Calculated properties

Within GGA-PBEsol, ZnHF (F-43m) is found to have a density of 4.883 g/cm³, an average nearest-neighbour interatomic distance of 2.113 Å, an a of 4.879 Å and an average of the 8 shortest interatomic distances from the Zn site of 2.113 Å.